formula & system & functional & remark & q$_{Bader}$(Ga) [e] & total Bader charge on the ligands [e] & outward movement of the Ga atom [angstrom] & shortest bond length between the Ga atom and the surface [angstrom] & number of bonds anchoring the gallium atom to the surface that remain \\
\hline
fluorine-passivated β-Ga$_{2}$O$_{3}$(010) with 11.6 fluorine atoms per nm² & top Ga atom (originally bonded to 3 F and 2 O) carrying 2 CF3COO (the surface has 2 F fewer), 1.37 nm² supercell & r²SCAN+rVV10 & the surface is metastable, as it has a lower form & 2.12 & -1.31 & 0.19 & 1.87 & 4 \\